DFT results

RPBE-D3//r2SCAN+rVV10 gives HBr on the bare surface of amorphous HfO2 (undissociated, 0.84 molecules/nm²) (remark: not checked against measurements; one small patch, and a learned potential made the glass; at best metastable, as a reacted form is lower in r2SCAN+rVV10) an adsorption energy (negative if bound) of -0.45 eV.
r2SCAN+rVV10//rev-vdW-DF2 gives H2O adsorbed on Mo(110) precovered with 1.7 C6H6 per nm² (1.75 nm² cell) (remark: the same calculation in rev-vdW-DF2 missed its lab check on clean surfaces) an adsorption energy (negative if bound) of -0.72 eV.